low-density a-InGaZnO$_{4}$ (5.53 g/cm³) with interstitial H, independent structural model 1 with 168 atoms by HISS + transition-state theory with r2SCAN prefactors (remark: a learned potential made the glass; the activation energy is too high, to judge by measurements; the highest saddle's energy is only estimated) → log10 of the defect diffusion coefficient in cm²/s for charge state +1 at 100 °C -16.8, log10 of the defect diffusion coefficient in cm²/s for charge state +1 at 200 °C -13.4, log10 of the defect diffusion coefficient in cm²/s for charge state +1 at 300 °C -11.3, log10 of the defect diffusion coefficient in cm²/s for charge state +1 at 400 °C -9.8